Calculated properties

We ran r²SCAN+rVV10 on one lead atom adsorbed on a 1T-phase HfS₂ monolayer (remark: may depend on the cell and k-mesh) and found that its shortest distance to an S atom at the most stable adsorption site is 2.69 Å, its had at the global-minimum site (zero at the clean surface's outermost atom) is 1.71 Å, its Bader charge at the preferred adsorption site is 1.08 e and its magnitude of the adatom's Hirshfeld magnetic moment (spin only) at the lowest-energy site is 0.03 μB.
We ran r²SCAN+rVV10 on a single S adatom on monolayer 1T-SnS2 and found that its shortest distance to an S atom at the most stable adsorption site is 1.99 Å, its had at the global-minimum site (zero at the clean surface's outermost atom) is 1.01 Å, its Bader charge at the preferred adsorption site is -0.31 e and its magnitude of the adatom's Hirshfeld magnetic moment (spin only) at the lowest-energy site is 0.00 μB.